Calculated properties

1. Li<sub>2</sub>Pt<sub>5</sub>Zn<sub>5</sub> [Cmm2], -1% biaxial strain in the (001) plane: PBEsol D(E) averaged from about 0.4 eV below to about 0.4 eV above E<sub>F</sub> 0.345 states/eV per atom, total energy per atom referenced to zero strain 2.148 meV atom⁻¹, ⟨σ<sub>∥</sub>⟩ (tension positive) -2.137 GPa